Computed values

We ran r2SCAN on Sr₃Zn₂Ge₃ (space group Cmcm, #63) and found that its imaginary part of the interband dielectric function at 0.5 eV is 4.8, its imaginary part of the interband dielectric function at 0.75 eV is 7.0, its imaginary part of the interband dielectric function at 1 eV is 14, its imaginary part of the interband dielectric function at 1.25 eV is 15, its imaginary part of the interband dielectric function at 1.5 eV is 17 and its imaginary part of the interband dielectric function at 2 eV is 23.
We ran r2SCAN on La₂Mg₃Sn₂ (space group C2/m, #12) and found that its imaginary part of the interband dielectric function at 3 eV is 14 and its imaginary part of the interband dielectric function at 5 eV is 6.9.